Task: estimate the DFT (PBEsol) result for a random distribution of Si on the Mo sublattice of Mo in #229 (6.0 defects per 100 lattice sites).
Answer: density of states at the Fermi level 0.56 states/(eV atom)

Q: What does LDA on PBEsol geometries give for B atoms randomly occupying interstitial sites in Ru in #194 (3.1 defects per 100 lattice sites)?
A: The density of states at the Fermi level is 0.83 states/(eV atom).

Task: estimate the DFT (r2SCAN) result for a suspended (100)-oriented film, 0.45 nm in thickness, of IrAl in #221 (3-atomic-layer slab with two Al-terminated surfaces).
Answer: density of states at the Fermi level 0.625 states/(eV atom)

Q: What does PBEsol on rescaled r2SCAN geometries give for a suspended (100)-oriented film, 0.77 nm in thickness, of Ir in #225 (4 atomic planes, ordered array of 6.7 Cl adatoms per nm² on the upper surface)?
A: The N(EF) per atom of the conductor is 1.37 states/(eV atom).

Task: estimate the r2SCAN on PBEsol geometries result for random vacancies on the Al sublattice of Ru2Al3 in #139 (10% of Al sites, equivalent to 6.0 per 100 total lattice sites).
Answer: density of states at the Fermi level 0.46 states/(eV atom)

Task: estimate the r2SCAN on PBEsol geometries result for a random distribution of Cl on the N sublattice of HfN in #225 (12% of N sites, equivalent to 5.8 per 100 total lattice sites).
Answer: density of states at the Fermi level 0.32 states/(eV atom)

Task: estimate the r2SCAN on PBEsol geometries result for site-exchange disorder in ZrAl in #63 (long-range order parameter S = 0.75, with 1 fully ordered and 0 fully disordered) (remark: a cell changed shape, which a film might not allow).
Answer: density of states at the Fermi level 0.65 states/(eV atom) and energy per atom relative to the perfect crystal 0.138 eV per atom

Task: estimate the DFT (PBEsol) result for randomly placed Mo vacancies in Mo3Al in Pm-3n (3.1 per 100 lattice sites, or 4% of the Mo sites).
Answer: density of states at the Fermi level 0.45 states/(eV atom)

Task: estimate the PBEsol on rescaled r2SCAN geometries result for a suspended (110)-oriented film, 0.72 nm in thickness, of Al3Sc in #221 (5-atomic-layer slab with two Al-terminated surfaces).
Answer: density of states at the Fermi level 0.681 states/(eV atom)

Q: What does LDA on PBEsol geometries give for B atoms randomly occupying interstitial sites in Ta in #229 (12.0 defects per 100 lattice sites)?
A: The density of states at the Fermi level is 0.97 states/(eV atom).

Q: What does RPBE on rescaled r2SCAN geometries give for a free-standing [111] nanowire (d = 1.07 nm) of NiAl in #221 (38 atoms/cell, cell formula Al19Ni19)?
A: The density of states at the Fermi level is 0.419 states/(eV atom).

Q: What does PBEsol + non-self-consistent spin-orbit coupling on rescaled r2SCAN geometries give for a suspended (111)-oriented film, 1.19 nm in thickness, of Ag in #225 (number of atomic layers N = 5)?
A: The density of states at the Fermi level is 0.277 states/(eV atom).

Task: estimate the r2SCAN on PBEsol geometries result for randomly placed C atoms on Si sites in NiSi in Pnma (12.0 per 100 lattice sites, or 24% of the Si sites) (remark: many defects may have changed form on relaxing; not fully relaxed).
Answer: density of states at the Fermi level 0.31 states/(eV atom)

Task: estimate the RPBE on rescaled r2SCAN geometries result for a suspended (100)-oriented film, 1.07 nm in thickness, of Cu in #225 (6 atomic planes, ordered array of 7.8 H adatoms per nm² on the upper surface).
Answer: N(EF) per atom of the conductor 0.304 states/(eV atom)

Task: estimate the DFT (PBEsol) result for a random distribution of W on the Ta sublattice of Ta2N in #164 (5% of Ta sites, equivalent to 3.0 per 100 total lattice sites).
Answer: density of states at the Fermi level 0.39 states/(eV atom)

Q: What does LDA on PBEsol geometries give for randomly placed O atoms on N sites in W2N in I41/amd (3.1 per 100 lattice sites, or 9% of the N sites)?
A: The density of states at the Fermi level is 0.57 states/(eV atom).

Q: What does DFT (PBEsol) give for random vacancies on the Ta sublattice of TaN in #225 (24% of Ta sites, equivalent to 12.0 per 100 total lattice sites) (remark: the perfect host distorts too)?
A: The density of states at the Fermi level is 0.20 states/(eV atom).

Task: estimate the r2SCAN on PBEsol geometries result for randomly placed interstitial H atoms in W in Im-3m (3.0 per 100 lattice sites).
Answer: density of states at the Fermi level 0.42 states/(eV atom)

Q: What does r2SCAN on PBEsol geometries give for H atoms randomly occupying interstitial sites in CoSi in #198 (12.0 defects per 100 lattice sites)?
A: The density of states at the Fermi level is 0.40 states/(eV atom).

Task: estimate the DFT (r2SCAN) result for a free-standing [110] nanowire (d = 0.6 nm) of TaAs in #109 (8 atoms/cell, cell formula Ta4As4) (remark: partly reconstructed from the ideal cut).
Answer: density of states at the Fermi level 0.300 states/(eV atom)

Q: What does RPBE on rescaled r2SCAN geometries give for a free-standing [010] nanowire (d = 0.47 nm) of Ni2Si in #62 (6 atoms/cell, cell formula Ni4Si2)?
A: The density of states at the Fermi level is 0.559 states/(eV atom).

Task: estimate the LDA on PBEsol geometries result for randomly placed Rh atoms on Al sites in RhAl in Pm-3m (6.1 per 100 lattice sites, or 12% of the Al sites).
Answer: density of states at the Fermi level 0.54 states/(eV atom)

Q: What does RPBE on rescaled PBEsol geometries give for a suspended (111)-oriented film, 1 nm in thickness, of Co in #225 (number of atomic layers N = 5) (remark: a lower magnetic state may have been missed)?
A: The density of states at the Fermi level is 1.56 states/(eV atom).

Q: What does r2SCAN on PBEsol geometries give for randomly placed Al atoms on Os sites in OsAl in Pm-3m (6.1 per 100 lattice sites, or 12% of the Os sites)?
A: The density of states at the Fermi level is 0.52 states/(eV atom).

Q: What does DFT (PBEsol) give for random vacancies on the Co sublattice of CoSi2 in #225 (9% of Co sites, equivalent to 2.9 per 100 total lattice sites)?
A: The density of states at the Fermi level is 0.31 states/(eV atom).

Task: estimate the PBEsol on rescaled r2SCAN geometries result for a suspended (101)-oriented film, 1.12 nm in thickness, of CuAl2 in #140 (atomic layers: 18, termination: Al on Cu (both surfaces), as-cut outer layer spacing: 0.34 Å) (remark: partly reconstructed from the ideal cut).
Answer: density of states at the Fermi level 0.353 states/(eV atom)

Task: estimate the RPBE on rescaled r2SCAN geometries result for a free-standing 0.74 nm thick (10-10) film of VSi2 in P6222 (11 atomic layers, both faces Si-terminated and cut 0.64 Å above the next Si layer).
Answer: density of states at the Fermi level 0.577 states/(eV atom)

Task: estimate the r2SCAN on PBEsol geometries result for Mo48Si12C40 (amorphous) (structure obtained by quenching the liquid) (remark: some light atoms bonded to each other; a learned potential made the glass).
Answer: density of states at the Fermi level 0.43 states/(eV atom)

Task: estimate the RPBE on rescaled r2SCAN geometries result for a free-standing [110] nanowire (d = 0.86 nm) of RhSi in #198 (30 atoms/cell, cell formula Rh15Si15) (remark: functionals differ widely on its moments).
Answer: density of states at the Fermi level 0.534 states/(eV atom)

Q: What does DFT (PBEsol) give for a random distribution of B on the Si sublattice of TiSi2 in #70 (4% of Si sites, equivalent to 2.9 per 100 total lattice sites)?
A: The density of states at the Fermi level is 0.40 states/(eV atom).

Task: estimate the RPBE on rescaled r2SCAN geometries result for a free-standing [100] nanowire (d = 0.62 nm) of IrSi in #62 (12 atoms/cell, cell formula Ir6Si6) (remark: functionals differ widely on its moments).
Answer: density of states at the Fermi level 0.541 states/(eV atom)

Task: estimate the PBEsol on rescaled r2SCAN geometries result for a free-standing 0.56 nm diameter [111] nanowire of Au in Fm-3m (10 atoms per repeat) (remark: partly reconstructed from the ideal cut).
Answer: density of states at the Fermi level 0.259 states/(eV atom)